Simulation summary

Formula, System, Functional, Remark, Result
β-Si3N4(0001) with 6.0 OH/nm² and 6.0 NH/nm², "reaction O-H* + Mo(NtBu)2(NMe2)2 → O-Mo(NtBu)(NHtBu)(NMe2)2* (Mo(NtBu)2(NMe2)2 = bis(tert-butylimido)bis(dimethylamido)molybdenum), in-plane cell area 1.50 nm², pressure of the gas 10 Pa", transition-state theory on HSE06-D3(BJ)//r2SCAN+rVV10, "r2SCAN+rVV10 missed its lab check on sticking probabilities; a lower path may exist; the product can fall back, so it assumes a further step that takes 1 s; the slab has a lower form; with estimated vibrations", "log10 of the net rate per site in s⁻¹ at 150 °C, for this reaction in the absence of competing ones -4.3; log10 of the net rate per site in s⁻¹ at 250 °C, for this reaction in the absence of competing ones -6.9; log10 of the net rate per site in s⁻¹ at 350 °C, for this reaction in the absence of competing ones -8.6; log10 of the net rate per site in s⁻¹ at 450 °C, for this reaction in the absence of competing ones -9.9"
Cu(111) (clean surface), "reaction AcOH → C2H3O2* + H* (by C-H scission; AcOH = acetic acid), in-plane cell area 0.88 nm², pressure of the gas 10 Pa", transition-state theory on optB88-vdW//r2SCAN+rVV10, r2SCAN+rVV10 missed its lab check on sticking probabilities; assumes that the H is carried off; with estimated vibrations, "log10 of the net rate per site in s⁻¹ at 150 °C, for this reaction in the absence of competing ones -8.3; log10 of the net rate per site in s⁻¹ at 250 °C, for this reaction in the absence of competing ones -6.5; log10 of the net rate per site in s⁻¹ at 350 °C, for this reaction in the absence of competing ones -5.3; log10 of the net rate per site in s⁻¹ at 450 °C, for this reaction in the absence of competing ones -4.3"
Mo(110) (clean surface), "reaction Mo(cht)(CO)3 → Mo(cht)(CO)2* + CO* (Mo(cht)(CO)3 = tricarbonyl(cycloheptatriene)molybdenum) at a full inhibitor layer of acetylacetone (enol) (bound by Hacac → C5H7O2* + ½ H2; 3.3 per nm²), in-plane cell area 1.54 nm², pressure of the gas 10 Pa", transition-state theory on r2SCAN+rVV10, "not checked against measurements; from a constrained structure, not a true saddle; the final products' energy is unknown; with estimated vibrations", "log10 of the net rate per site in s⁻¹ at 150 °C, for this reaction in the absence of competing ones -40.6; log10 of the net rate per site in s⁻¹ at 250 °C, for this reaction in the absence of competing ones -33.7; log10 of the net rate per site in s⁻¹ at 350 °C, for this reaction in the absence of competing ones -29.0"
amorphous Al2O3 with 7.2 OH per nm², "reaction [C6H13S]* + MoCl5 → Cl* + [C6H13S]MoCl4 at a full inhibitor layer of hexanethiol (bound by HexSH + OH* → C6H13S* + H2O; 4.5 per nm²), 1.11 nm² cell, gas at 10 Pa", transition-state theory on rev-vdW-DF2//r2SCAN+rVV10, "not checked against measurements; from a constrained structure, not a true saddle; one patch of a glass that a learned potential made; the separated products may be too high; the slab has a lower form; the top may be a constrained point on the way into the layer; with estimated vibrations", "log10 of the net rate per site in s⁻¹ at 250 °C, for this reaction in the absence of competing ones -7.0; log10 of the net rate per site in s⁻¹ at 400 °C, for this reaction in the absence of competing ones -6.0; log10 of the net rate per site in s⁻¹ at 550 °C, for this reaction in the absence of competing ones -5.3"
amorphous HfO2 with 6.7 OH per nm², "reaction [C4H9S]* + Ru(EtCp)2 → EtCp* + [C4H9S]Ru(EtCp) (Ru(EtCp)2 = bis(ethylcyclopentadienyl)ruthenium) at a full inhibitor layer of butanethiol (bound by BuSH + OH* → C4H9S* + H2O; 3.3 per nm²), less one molecule per cell,, 1.19 nm² cell, gas at 10 Pa", transition-state theory on ωB97M-V//r2SCAN+rVV10, "not checked against measurements; a lower path may exist; from a constrained structure, not a true saddle; one patch of a glass that a learned potential made; the constraint may raise the top; the separated products may be too high; the true top may be higher; with estimated vibrations", "log10 of the net rate per site in s⁻¹ at 150 °C, for this reaction in the absence of competing ones -36.6; log10 of the net rate per site in s⁻¹ at 250 °C, for this reaction in the absence of competing ones -30.0; log10 of the net rate per site in s⁻¹ at 350 °C, for this reaction in the absence of competing ones -25.4"
amorphous SiO2 film surface with an areal OH density of 4.1/nm², "reaction O-H* + Hf(NO3)4 → O-Hf(NO3)3* + HNO3 at a full inhibitor layer of (dimethylamino)trimethylsilane (bound by SiMe3(NMe2) + H* → SiC3H9* + C2H7N; 2.8 per nm²), in-plane cell area 1.45 nm², pressure of the gas 10 Pa", transition-state theory on r2SCAN+rVV10, not checked against measurements; one patch of a glass that a learned potential made; the slab has a lower form; with estimated vibrations, "log10 of the net rate per site in s⁻¹ at 150 °C, for this reaction in the absence of competing ones -20.2; log10 of the net rate per site in s⁻¹ at 250 °C, for this reaction in the absence of competing ones -16.8; log10 of the net rate per site in s⁻¹ at 350 °C, for this reaction in the absence of competing ones -14.5"
hydroxylated monoclinic ZrO2 (-111) surface with a bridging OH density of 4.5 nm⁻², "reaction C3H9OSi* + H2O → C3H10OSi + OH* at a full inhibitor layer of (dimethylamino)trimethylsilane (bound by SiMe3(NMe2) + H* → SiC3H9* + C2H7N; 3.0 per nm²), in-plane cell area 1.33 nm², pressure of the gas 10 Pa", transition-state theory on optB88-vdW//r2SCAN+rVV10, r2SCAN+rVV10 missed its lab check on layers' densities and losses; a higher saddle may lie on the way, "log10 of the net rate per site in s⁻¹ at 150 °C, for this reaction in the absence of competing ones -2.4; log10 of the net rate per site in s⁻¹ at 250 °C, for this reaction in the absence of competing ones -1.2; log10 of the net rate per site in s⁻¹ at 350 °C, for this reaction in the absence of competing ones -0.9; log10 of the net rate per site in s⁻¹ at 450 °C, for this reaction in the absence of competing ones -0.7"
W(110) (clean surface), "reaction [C5H14NSi]* + Mo(NMe2)4 → NMe2* + [C5H14NSi]Mo(NMe2)3* (Mo(NMe2)4 = tetrakis(dimethylamido)molybdenum) at a full inhibitor layer of (dimethylamino)trimethylsilane (bound by SiMe3(NMe2) → SiC5H14N* + ½ H2; 2.0 per nm²), in-plane cell area 1.48 nm², pressure of the gas 10 Pa", transition-state theory on rev-vdW-DF2//r2SCAN+rVV10, not checked against measurements; with estimated vibrations, "log10 of the net rate per site in s⁻¹ at 150 °C, for this reaction in the absence of competing ones -33.2; log10 of the net rate per site in s⁻¹ at 250 °C, for this reaction in the absence of competing ones -28.0; log10 of the net rate per site in s⁻¹ at 350 °C, for this reaction in the absence of competing ones -24.5"